DFT results

Crystal & Symmetry & System & Functional & Workfunction [eV] & observed \\
\hline
lanthanum carbide (LaC$_{2}$) & Immm, No. 71 & (121) facet & r2SCAN+rVV10 & 2.35 & - \\
IrTa & Pmma, No. 51 & (001) facet & r2SCAN meta-GGA & 4.69 & - \\
PrNi2B2C & I4/mmm & (213) surface, no spin & r2SCAN meta-GGA & 3.37 & - \\
CHf$_{3}$N & R$\bar{3}$, No. 148 & (10$\bar{1}$4) facet & r2SCAN meta-GGA & 2.94 & - \\
CMgSc$_{3}$ & Pm$\bar{3}$m, No. 221 & (111) facet & DFT-LDA & 4.01 & - \\
BaLaN$_{4}$ & C2, No. 5 & (10$\bar{1}$) facet & r2SCAN meta-GGA & 1.60 & - \\
C49 titanium disilicide & - & (111) facet & r2SCAN+rVV10 & 4.37 & TiSi2 (Fddd): work function 3.95 eV \\
Sc$_{4}$SeTe$_{4}$ & C2/m, No. 12 & (31$\bar{2}$) facet & r2SCAN+rVV10 & 3.82 & - \\
NRu$_{2}$Y$_{4}$Zr & C2/c, No. 15 & (30$\bar{1}$) facet & r2SCAN meta-GGA & 3.02 & - \\
CrN$_{2}$V & P$\bar{3}$m1, No. 164 & (10$\bar{1}$0) facet & r2SCAN meta-GGA & 4.45 & - \\
AlHo$_{2}$ & Pnma, No. 62 & (210) facet & r2SCAN meta-GGA & 3.58 & - \\
CoFe$_{4}$Ni$_{2}$ & R$\bar{3}$m, No. 166 & (11$\bar{2}$0) facet & r2SCAN meta-GGA & 4.81 & - \\